DFT-r2SCAN predicts that NiRh$_{2}$Pt$_{6}$ (space group C2/m) has a N(E$_{F}$) including spin-orbit coupling of 1.10 per eV per atom and an atomization energy per atom with SOC of 5.14 eV atom⁻¹.
DFT-r2SCAN gives Cs$_{2}$KBO$_{3}$ (space group C2) an effective mass of electrons of 0.53 mₑ.